Simulation summary

r2SCAN run on KHO (space group #14), rubidium incorporated on the potassium sublattice, sublattice concentration 1/24 finished: substitution energy = 0.15 eV
PBEsol+SOC run on alpha-tin, point defect Ca_Sn, 1 in 32 finished: density of states within about 0.4 eV of the Fermi level = 0.247 states/eV per atom
PET-OMat-S (machine-learned potential) run on La₆GeAs₃S₂ (space group P-1), point defect Si_As (site 2 of 2), 1 in 9 finished: substitution energy = 2.02 eV
r²SCAN+D3(BJ) run on In₄Ga₄S₃Se₅ (space group P3m1), neutral point defect v_S (site 3 of 3), 48-atom cell, from the pure elements (remark: doubtful: it includes the strain energy of another functional's geometry) finished: formation energy = 3.14 eV
PBEsol run on Y₂AuP₂O (space group C2/m) (remark: without LO-TO splitting) finished: highest zone-center phonon = 458 cm⁻¹
TM run on Sr2TiNbB8 (space group Immm) finished: density of states within about 0.4 eV of the Fermi level = 0.307 states/eV per atom
r²SCAN+SOC run on Hf₄In₂BN (space group P-3m1), point defect C_B, 1 in 4 finished: density of states within about 0.4 eV of the Fermi level = 0.337 states/eV per atom
HISS run on Mg₂Zn₃S₅(100) surface (space group Imm2), 7.7 Å film finished: computed band gap = 4.43 eV